compound & symmetry & case & method & remark & result \\
\hline
In-Ga-Zn oxide (amorphous, 1:4:1 metal atomic ratio) & - & In atom (bonded to 6 O; 3.61 Å from the defect) at an O vacancy with one H 3.1 Å away (charge -1; as H on metal; the missing O was bonded to 3 Ga; the metals nearest to the vacant site are Ga at 1.6 Å, Ga at 2.3 Å, Ga at 2.6 Å, Ga at 3.0 Å and Zn at 3.2 Å) & LAK on r2SCAN geometries & such values missed their lab check, which had only other elements; a learned potential made the glass; it may ionize in a larger cell; metals trap two of the electrons, and in HSE06 such forms are almost never as stable as charge +1; includes a lasting rearrangement of the glass; the sign means little, as η is near 1 & quadrupole coupling constant C_Q of ¹¹⁵In -133 MHz \\
La-for-Ta substitution in amorphous TaB₂ & - & mean over sites & r2SCAN & not checked against measurements; a learned potential made the glass & ΔE_sub, reference: bulk La, bulk Ta 3.05 eV \\
elementary step Co(CO)₃* + * → Co(CO)₂* + CO* on Si-terminated CoSi₂(111) & - & - & harmonic transition-state theory on rev-vdW-DF2 & this method missed its lab check on barriers; the barrier may be far too high, as the top wasn't joined to the reactant; no saddle, as the path falls straight to the products & log10 of the rate constant of the forward reaction in s⁻¹ at 200 °C 7.7; log10 of the rate constant of the forward reaction in s⁻¹ at 300 °C 8.5; log10 of the rate constant of the forward reaction in s⁻¹ at 400 °C 9.1; log10 of the reverse rate coefficient in s⁻¹ per surface site at 300 °C, for unit coverages of the reacting species -0.3 \\
hydroxylated α-Al₂O₃(0001) (15.3 bridging OH/nm²) & - & ordered monolayer of the silanetriol C11H24O3Si (O-H* + R-Si(OH)3 → O-Si(OH)2R* + H2O, R = undec-10-enyl), 3.41 molecules per nm², 2 per cell & rev-vdW-DF2 & this kind of calculation missed its lab check; such changes were mostly too negative; the silanes aren't cross-linked & work function shift ΔΦ on coating (vacuum-level step, excluding band bending) 1.85 eV \\
a-SiO₂ surface at a coverage of 4.1 OH/nm² & - & band of the antisymmetric C-H stretch of CH3 bonded to N (the 2nd highest in wavenumber of 3 such; 2 modes per cell) at the reacting site before the step O-H* + (O)2Hf(NEtMe)2* → (O)3Hf(NEtMe)* + HNEtMe (earlier: Hf(NEtMe)4 binds at O-H and loses NEtMe as HNEtMe, then the grafted group loses NEtMe as HNEtMe to another O-H), 1.5 nm² cell & r2SCAN+rVV10 & such values missed their lab check in r2SCAN+rVV10; one small patch, and a learned potential made the glass & lowest harmonic frequency in the band 3032 cm^-1; max. harmonic freq. in the band 3052 cm^-1; ν̃_harm (E ⊥ surface) 3033 cm^-1; infrared absorption wavenumber (harmonic approx., in-plane field) 3050 cm^-1 \\
aqueous [Fe(C6H15NO3)(H2O)5]³⁺ & - & octahedral, sextet, ligand bound by 1 alcohol O, protonated at alcohol O ×2 and amine N; ligand, in any protonation state: triethanolamine & ωB97M-V/SMD//B3LYP-D4 with 12 explicit outer waters & - & total intrinsic atomic orbital (IAO) charge on the outer waters 0.56 e \\
a single Zn adatom on Si(100)-(2×1), with one Cl on each dimer atom & - & - & HSE06+D3(BJ)//r2SCAN+rVV10 & the same calculation in r2SCAN+rVV10 missed its lab check on metal adatoms & adatom adsorption energy E_ads (gas-phase atom as zero, negative if bound) -0.398 eV \\
reaction Cu(CH3CH(CH2)CH3)* + H* → Cu* + CH3CH(CH3)CH3* on Al/Cu-terminated θ-CuAl2(101) & - & - & harmonic transition-state theory on RPBE//rev-vdW-DF2 & a bond is so stretched that an adsorbate may be little more than its pieces; the barrier may be far too high, as the path may not begin at the reactant's lowest pose; the path may not begin at the reactant's pose & log10 of the forward rate constant in s⁻¹ at 200 °C, per site at unit coverages 3.4; log10 of the forward rate constant in s⁻¹ at 300 °C, per site at unit coverages 5.2; log10 of the forward rate constant in s⁻¹ at 400 °C, per site at unit coverages 6.4 \\
c-boron nitride & - & Hᵢ-Mg_{B} pair, charge -2, Cs symmetry, atom: the defect's H, with 1 B and 1 Mg as neighbours & r2SCAN & - & Einstein frequency along the stiffest axis (all other atoms fixed) 2778 cm^-1; single-atom vibrational frequency along the axis of intermediate stiffness with all other atoms frozen 2107 cm^-1; Einstein wavenumber along the softest principal axis (all other atoms fixed) 1711 cm^-1 \\
O vacancy in the near-interface region of SiO₂ on polar-face GaN & - & 3.0 Å into the amorphous SiO2 from interface 1, the Ga face, (0001), of GaN against SiO2, total charge 0, reaction: Si-Si + H2O → Si-OH + H-Si & HSE06 & one path at one site in one model; may include a change elsewhere in the stack; not checked against measurements & formation energy of the initial state from the neutral site and gas-phase H₂O -0.52 eV; TS energy referenced to the separated reactants, neutral site and gas-phase H₂O 0.58 eV; final-state energy relative to the isolated neutral site and gas-phase H₂O -1.21 eV \\
hydroxylated monoclinic HfO₂(-111) slab carrying 2.3 bridging and 2.3 terminal OH groups per square nanometer & - & band of the bend of OH bonded to two Hf (mixed with the Si-O stretch of O bonded to Hf and Si; the higher in wavenumber of 2 such; one mode per cell) at the reacting site after the step O-H* + SiMe3Cl → O-SiMe3* + HCl, 1.3 nm² cell & r2SCAN+rVV10 & the product may have lower forms & proportion of the band due to the named motion 69 % \\
reaction Ru(Me-amd)2(CO)2* → Ru(CH3NC(CH3)NCH2)(Me-amd)(CO)2* + H* on Ru(0001) & - & Me-amd: N,N'-dimethylacetamidinate & harmonic transition-state theory on RPBE//rev-vdW-DF2 & - & log10 of the rate constant of the forward reaction in s⁻¹ at 200 °C 9.3; log10 of the rate constant of the forward reaction in s⁻¹ at 300 °C 10.0; log10 of the rate constant of the forward reaction in s⁻¹ at 400 °C 10.5; log10 of the reverse rate coefficient in s⁻¹ per surface site at 300 °C, for unit coverages of the reacting species 5.6; log10 of the fraction of gas-phase collisions with the surface that lead to reaction at 300 °C -8.0 \\
one Ta adatom on free-standing monolayer 1H-MoS₂ with two S vacancies, one per face at the closest possible separation, under 4% biaxial tensile strain & - & - & r2SCAN+rVV10 & not checked against measurements; leaving the opening costs more & trans-sheet penetration energy barrier measured from the as-landed position 1.82 eV \\
wurtzite gallium nitride & #186 & V_{N}-Zn_{Ga} pair, charge +1, spin 1/2, about Cs symmetry, nucleus: N with 4 Ga at 1.90 to 1.98 Å, 1.9 Å from the atom with the most spin, mean of 2 alike & PBEsol on HSE06 geometries & this charge is never the stable one & ¹⁴N isotropic hyperfine coupling constant 5.78 MHz; axial part b of the ¹⁴N hyperfine interaction (A∥ = a_iso + 2b) 1.60 MHz; ¹⁴N NQCC 0.54 MHz; site spin magnetisation (Voronoi-cell integration) 0.034 electrons \\
OH adsorbed on the Rh(111) surface with 1.3 preadsorbed Cp ligands per nm² & - & 1.57 nm² cell & optB88-vdW//rev-vdW-DF2 & the same calculation in rev-vdW-DF2 missed its lab check on clean surfaces; the clean surface's cell may differ in width & weakening of adsorption relative to the clean surface (positive if weaker) -0.03 eV \\
InGaZnO₄ (amorphous, low density, 5.53 g/cm³) & - & O atom (bonded to 2 In and 1 Ga; 3.04 Å from the defect) at an O vacancy with one H 2.2 Å away (charge -1; as H on metal; the missing O was bonded to 2 In and 1 Ga; the metals nearest to the vacant site are In at 1.4 Å, In at 1.9 Å, Ga at 2.9 Å, Zn at 3.0 Å and Ga at 3.1 Å) & r2SCAN & such values missed their lab check; a learned potential made the glass; it may ionize in a larger cell; metals trap two of the electrons, and in HSE06 such forms are almost never as stable as charge +1 & ¹⁷O QCC (C_Q) 5.79 MHz; quadrupole asymmetry parameter η 0.18 \\
monoclinic ZrO2 & P21/c & Ge on Zr's site next to a vacancy of O, charge +1, spin 1/2, on the O site with 3 Zr at a mean 2.09 Å, about C1 symmetry, nucleus: O with 1 Ge at 1.96 Å and 2 Zr at 2.09 to 2.11 Å, 1.96 Å from the atom with the most spin & r2SCAN on HSE06 geometries & this charge is never the stable one; in a test radical the isotropic part was over 25% off the all-electron value & ¹⁷O isotropic hyperfine coupling constant -61.3 MHz; ¹⁷O dipolar hyperfine coupling T (A∥ = a_iso + 2T) -17.6 MHz \\
gaseous Rh(SiH2Cl)(hfac)Cl(CO) & - & hfac: hexafluoroacetylacetonate & ωB97X-D3(BJ) & - & μ_tot 1.38 D \\
amorphous In-Ga-Zn oxide (In:Ga:Zn = 3:1:2) & - & O atom (bonded to 3 In and 1 Ga; 3.23 Å from the defect) at an O vacancy holding one H (charge -1; as H on metal; the missing O was bonded to 1 In and 2 Zn; nearest metals Zn at 1.8 Å, In at 1.9 Å, Zn at 1.9 Å, In at 3.1 Å and Ga at 3.5 Å) & r2SCAN & such values missed their lab check; a learned potential made the glass; it may ionize in a larger cell; metals trap two of the electrons, and in HSE06 such forms are almost never as stable as charge +1 & ¹⁷O QCC (C_Q) -2.05 MHz; quadrupole asymmetry parameter η 0.77 \\
atomic Cl adsorbed on Si-terminated IrSi(011) (axes b < a < c) precovered with 12.7 F per nm² & - & 1.57 nm² cell & r2SCAN+rVV10//rev-vdW-DF2 & the same calculation in rev-vdW-DF2 missed its lab check on clean surfaces; the surface itself rearranges; the layer rearranges into a lower form than its reference; an adsorbed state may be short-lived; the search may have missed a lower arrangement of the layer; may include a further rebuilding of the surface; the layer is metastable & adsorption energy (negative values indicate binding) -2.41 eV; weakening of adsorption relative to the clean surface (positive if weaker) 1.39 eV \\
HfO2/SiO2 on Si0.75Ge0.25(001) strained to Si & - & O atom (bonded to 2 Si at 1.65 to 1.66 Å with an angle of 160°; 2.7 Å from the defect's centre; 2.4 Å into the amorphous SiO2 from the Si0.75Ge0.25/SiO2 interface at the channel's upper face) at a Si dangling bond (backed by one Ge, one O and one Si) with added OH (charge 0; 0.2 Å into the amorphous SiO2 from the Si0.75Ge0.25/SiO2 interface at the channel's upper face) in a stack & HSE06 ΔSCF & atoms' shifts narrowly missed their lab check; one small model of the interface; the alloy is an ordered stand-in & change in the same atom's O 1s binding energy on introducing the defect 0.21 eV \\
zinc-blende gallium arsenide & - & Liᵢ-Be_{Ga} pair, charge 0 & r2SCAN & - & As Bader charge averaged over 3 atoms located 2.2 Å from the center of the defect -0.99 e; Ga Bader charge averaged over 3 atoms located 3.2 Å from the center of the defect 0.58 e; q_Bader(As) for one atom 3.4 Å from the defect center -0.96 e; As Bader charge averaged over 3 atoms located 3.7 Å from the center of the defect -0.73 e; q_Bader(Ga) for one atom 4.1 Å from the defect center 0.67 e; Ga Bader charge averaged over 3 atoms located 4.9 Å from the center of the defect 0.67 e \\
the aqueous cleavage of the Si-Si bond of SiH(OH)2-SiH3 (a cluster model of silicon) by F⁻ with NH4⁺ & - & 3 further explicit waters, etchant at 1 mol/L, its parts already together, associative path & DLPNO-CCSD(T)/CBS//B3LYP-D4 plus ωB97M-V/SMD solvation & this method missed its lab check & reactant-complex free energy at 25 °C, referenced to the free reactants 14.6 kJ/mol; relative Gibbs energy of TS1 (Si-F formation, 25 °C, separated reactants taken as zero) 42.6 kJ/mol; free energy of intermediate 1 (adduct) at 25 °C with respect to the separated reactants 29.3 kJ/mol; ΔG‡ of TS2 (Si–Si scission, 25 °C) measured from the separated reactants 53.7 kJ/mol; ΔG of the second intermediate vs. separated reactants (bond broken, new group bound to the center, 25 °C) 30.4 kJ/mol; ΔG_PC relative to isolated reactants (T = 25 °C) -87.4 kJ/mol \\
bare (100) face of MgO & - & surface O atom (bonded to 4 Mg, and to N of the adsorbate; 0.6 Å above the adsorbate-free surface's top heavy atom) beside reacted NF3 (split into FN (on Mg and O) and 2 × F (on Mg)), coverage 0.71 per nm² & PBEsol ΔSCF on r2SCAN+rVV10 geometries & its lab check passed, but had no case like this; other products may be lower; less sure, as electrons probably drifted into a level that the hole pulls down & binding energy E_b of the oxygen 1s level with respect to the vacuum level of the surface without adsorbates (calibrated to one measured line) 538.95 eV; oxygen 1s core-electron binding energy shift (ΔCEBE) from the same level in the substrate 4.91 eV \\